Calculated properties

Calculations on the reaction Rh(MeCp)(chd)* → Rh(cyclo[C(CH2)CHCHCHCH])(chd)* + H* on Rh(211) precovered with 11.2 H per nm² (1.78 nm² cell, chd: 1,3-cyclohexadiene) with RPBE//rev-vdW-DF2 (remark: the saddle has no imaginary mode on a rigid slab) yield an ETS − E(gas-phase reactant) of 1.75 eV and an ETS(covered) − ETS(clean), both relative to the gas phase of 1.24 eV.